| Formula | Space group | System | Theory | Remark | Result |
|---|---|---|---|---|---|
| ZrAl3 | I4/mmm, tetragonal | D0₂₃, [001] tension, lattice free to relax in all other stress components | r2SCAN meta-GGA | - | separation of the neighboring aluminum atoms pulled apart most under tensile loading to 12.5% strain 3.201 Å |
| Al3Sc | Pm-3m, cubic | L12 phase, uniaxially compressed along [111] with the remaining stresses relaxed to zero | r2SCAN meta-GGA | past the first instability in r2SCAN | length of the most stretched Al–Al bond at 14% compressive strain 3.009 Å; length of the most stretched Al–Al bond at 16% compressive strain 3.050 Å; length of the most stretched Al–Al bond at 18% compressive strain 3.100 Å; length of the most stretched Al–Al bond at 19% compressive strain 3.124 Å; length of the most stretched Al–Al bond at 20% compressive strain 3.157 Å; length of the most stretched Al–Al bond at 22% compressive strain 3.264 Å |